DFT results

formula & case & functional & remark & Fermi-level-referenced band shift from the defect at cation plane 7 [eV] & Fermi-level-referenced band shift from the defect at cation plane 8 [eV] \\
\hline
zero-bias junction of w-Al$_{0.67}$Sc$_{0.33}$N(0001) with Ti-terminated TiN(111) on both sides & 8 cation planes thick, ordered alloy with zigzag chains of the rarer cation, rock-salt TiN strained to fit the film, abrupt single-domain model, polarized from bottom to top, with one added H atom in the top electrode, one per 55 Å², neutral cell, planes counted from the interface that the polarization points away from & r2SCAN+rVV10 & not checked against measurements; the electrode is strained by up to 5.6% & -0.04 & -0.03 \\
short-circuited WSi$_2$(001)/HfO$_2$(001)/WSi$_2$(001) capacitor with a ferroelectric Pca2_1 film and Si-terminated electrodes & 8 cation planes thick, tetragonal WSi2 strained to fit the film, abrupt single-domain model, polarization counted from cubic fluorite, polarized from bottom to top, with one O moved from the film's outermost layer into the electrode at the bottom interface, one per 52 Å², neutral cell, planes counted from the interface that the polarization points away from & r2SCAN+rVV10 & not checked against measurements & -0.04 & -0.02 \\